Calculated properties

According to r²SCAN, CuZn2F5 in Cmcm has an energy of formation of -2.12 eV/atom.
At the r²SCAN level, V3N2 in C2/m shows an energy of formation of -1.11 eV/atom.
According to r²SCAN+U, Ni5(SeO3)4Br2 in P-1 has an energy of formation of -1.04 eV/atom.
At the r²SCAN+rVV10 level, CuMg2GaS4 in Pmn21 shows an energy of formation of -1.16 eV/atom.
At the r²SCAN+U level, Nd2NiO4 in Cmce shows an energy of formation of -2.97 eV/atom.
At the r²SCAN level, antifluorite dimagnesium stannide in Fm-3m shows an energy of formation of -0.26 eV/atom. Experiment gives Mg2Sn (Fm-3m) a formation enthalpy of -18.3 kcal/mol, or -0.265 eV/atom (298 K).
At the HSE06 level, Cu2BeGeS4 in I-42m shows an energy of formation of -0.61 eV/atom.
According to r²SCAN, ZrMnPt6 in Fm-3m has an energy of formation of -0.80 eV/atom.
According to HSEsol, Ag2HgSnTeS3 in P1 has an energy of formation of -0.28 eV/atom.
According to r²SCAN, Co9Ge4B2 in I-42m has an energy of formation of -0.11 eV/atom.
According to r²SCAN+D4, W2O3I4 in C2/m has an energy of formation of -1.13 eV/atom.
According to r²SCAN, Sc2NiS in R-3m has an energy of formation of -1.12 eV/atom.
At the r²SCAN level, K2Mg3S4 in P2/c shows an energy of formation of -1.58 eV/atom.
At the r²SCAN level, Fe3Pt4Cu in P4/mmm shows an energy of formation of -0.32 eV/atom.
According to r²SCAN, CuAsO4 in Cmcm has an energy of formation of -0.93 eV/atom.
According to r²SCAN, Ga4SnSb2Te in I-4 has an energy of formation of -0.21 eV/atom.
According to HSE06, Sc3MoO6 in R-3 has an energy of formation of -3.19 eV/atom.
At the r²SCAN+rVV10 level, RbCeCuSe3 in Cmcm shows an energy of formation of -1.47 eV/atom.
According to r²SCAN, HfZr5N4 in C2/m has an energy of formation of -1.57 eV/atom.
According to r²SCAN, TbPdSb2 in P4/nmm has an energy of formation of -0.89 eV/atom.
According to r²SCAN, HfZr3 in P63/mmc has an energy of formation of 0.01 eV/atom.
According to r²SCAN+rVV10, K4GeSe4 in P-43n has an energy of formation of -1.19 eV/atom.
At the r²SCAN+rVV10 level, CuZn2AlTe4 in I-42m shows an energy of formation of -0.47 eV/atom.
According to r²SCAN, rubidium tellurite in P-3 has an energy of formation of -1.61 eV/atom.